With DFT-LDA, we obtain for rhombohedral As4Se3 (space group R-3m) (remark: doubtful: it relaxed to a cell whose proportions differ from the given one's by over 8%; without LO-TO splitting) a top optical phonon of 261 cm-1. Calculations on Nb2GaC MAX phase (space group P63/mmc) (+2.4% biaxial strain in the (10-10) plane, other dimensions held) with CHGNet 0.3.0 (machine-learned potential) (remark: without LO-TO splitting) yield a top optical phonon of 421 cm-1. With HSE06 hybrid DFT, we obtain for tetragonal CaNiAgSi2 (space group I-4m2) (at the lattice parameters of CaNiCuSi2) (remark: without LO-TO splitting) a top optical phonon of 466 cm-1. Calculations on cubic SnPtGe (space group F-43m) with PET-OMat-S (machine-learned potential) (remark: without LO-TO splitting) yield a top optical phonon of 145 cm-1.